Calculated properties

When Hf at the Ti position (Hf_Ti) in titanium monosilicide (#65) (1-in-16 replacement) is calculated with DFT (PBE), the density of states within about 0.4 eV of the Fermi level is 0.626 states/eV per atom. When Ga3PSb2 (P3m1) is calculated with DFT (PBEsol), the density of states within about 0.4 eV of the Fermi level is 0.063 states/eV per atom. We ran DFT (PBEsol) on CoNi2Al3 (#164) and found that its density of states within about 0.4 eV of the Fermi level is 0.582 states/eV per atom. We ran DFT-LDA on Cs substituting for Ba (site 1 of 2) in BaNbO3 (P63/mmc) (1 in 6) and found that its density of states within about 0.4 eV of the Fermi level is 0.242 states/eV per atom. We ran DFT-LDA on Pd substituting for Pt in PtTe (R-3m) (1 in 14) and found that its density of states within about 0.4 eV of the Fermi level is 0.461 states/eV per atom. We ran PBE+D3(BJ) on Br at the Se position (Br_Se) (site 5 of 7) in Ta2W2Se7Te (#156) (1-in-21 replacement) and found that its density of states within about 0.4 eV of the Fermi level is 0.433 states/eV per atom. We ran DFT (PBEsol) on a neutral Cu vacancy defect (Vac_Cu) (11-fold site) in AgCu4Al5 (#12) (30-atom supercell) and found that its density of states within about 0.4 eV of the Fermi level is 0.222 states/eV per atom. When a neutral Ti-on-Nb antisite in NbTiS4 (P-6m2) (24-atom cell) is calculated with DFT (PBE), the density of states within about 0.4 eV of the Fermi level is 0.500 states/eV per atom. When Nb3Rh (#223) is calculated with DFT-LDA, the density of states within about 0.4 eV of the Fermi level is 0.919 states/eV per atom. We ran r²SCAN+rVV10 on a neutral interstitial O atom (O_i) in nickel monosilicide (#59) (32-atom supercell) and found that its density of states within about 0.4 eV of the Fermi level is 0.271 states/eV per atom. We ran revPBE on PdNi (#12) and found that its density of states within about 0.4 eV of the Fermi level is 1.415 states/eV per atom, its spin polarisation near the Fermi level is -61.83 % and its largest spin moment on one atom is 0.799 μB. When Cl at the Se position (Cl_Se) in MoNbS2Se2 (#187) (25% Cl doping) is calculated with DFT-LDA, the density of states within about 0.4 eV of the Fermi level is 0.590 states/eV per atom. When Hf2V2GeSi (#99) is calculated with optB86b-vdW, the density of states within about 0.4 eV of the Fermi level is 0.464 states/eV per atom. When BaSrRhO4 (#107) is calculated with r²SCAN+rVV10, the density of states within about 0.4 eV of the Fermi level is 0.382 states/eV per atom, the spin polarisation near the Fermi level is -57.78 % and the largest spin moment on one atom is 0.631 μB. We ran DFT-LDA on TiSnSe4 (#164) and found that its density of states within about 0.4 eV of the Fermi level is 0.284 states/eV per atom. When Si2GeC (#115) is calculated with GFN1-xTB (tight binding), the density of states within about 0.4 eV of the Fermi level is 0.112 states/eV per atom, the shear modulus (Hill average) is 65.79 GPa, the Young's modulus (Hill average) is 167.9 GPa, the Poisson's ratio (Hill average) is 0.276, the longitudinal speed of sound in a polycrystal is 7.707 km/s and the transverse speed of sound in a polycrystal is 4.284 km/s. When Nb substituting for Ta in Ba2TaSnO6 (P4/mmm) (1 in 4) is calculated with DFT (PBE), the density of states within about 0.4 eV of the Fermi level is 0.118 states/eV per atom. We ran DFT (PBEsol) on Ge at the Si position (Ge_Si) (site 1 of 8) in HfW2TiSi4 (#6) (1-in-16 replacement) and found that its density of states within about 0.4 eV of the Fermi level is 0.560 states/eV per atom. We ran PBE+D3(BJ) on In4AlGaAs3Sb3 (#8) and found that its density of states within about 0.4 eV of the Fermi level is 0.072 states/eV per atom. We ran DFT (PBE) on Zr at the Hf position (Zr_Hf) (site 3 of 4) in Hf4S2Se3Te3 (#156) (1-in-12 replacement) (remark: doubtful) and found that its density of states within about 0.4 eV of the Fermi level is 0.140 states/eV per atom. When a neutral Zr vacancy defect (Vac_Zr) in ZrNb2CN2 (#139) (30-atom supercell) is calculated with DFT (PBEsol), the density of states within about 0.4 eV of the Fermi level is 0.334 states/eV per atom. We ran PBE+D3(BJ) on CdI2-type platinum diselenide and found that its density of states within about 0.4 eV of the Fermi level is 0.247 states/eV per atom. We ran DFT (PBE) on Sb at the Ge position (Sb_Ge) in Pt3GeSi (#63) (1-in-6 replacement) and found that its density of states within about 0.4 eV of the Fermi level is 0.332 states/eV per atom. When ZrTaB2 (#166) is calculated with DFT (PBE), the density of states within about 0.4 eV of the Fermi level is 0.347 states/eV per atom.